DFT results

compound  system  theory  remark  isotropic part of the ²⁹Si hyperfine tensor [MHz]  anisotropic ²⁹Si hyperfine constant b (A∥ = a + 2b) [MHz]
4H-SiC  Mg substituting for Si neighboring a Si-on-C antisite, 4H polytype, charge +3, spin 1/2, on the quasi-cubic site of C and the quasi-cubic site of Si, about Cs symmetry, nucleus: Si with 4 C at 1.82 to 1.97 Å, 1 Mg at 2.39 Å and 3 Si at 2.45 to 2.49 Å, part of the defect, 4.29 Å from the atom with the most spin  r²SCAN on HSE06 geometries  the isotropic part lacks core polarization  2.24  0.22
diamond cubic Si  Al substitutional neighboring a Te substitutional, charge 0, spin 1/2, about C3v symmetry, nucleus: Si with 4 Si at 2.35 to 2.36 Å, 5.77 Å from the atom with the most spin, mean of 3 alike  PBEsol on HSE06 geometries  the cell is far too small for this state; the isotropic part lacks core polarization  -23.0  -0.16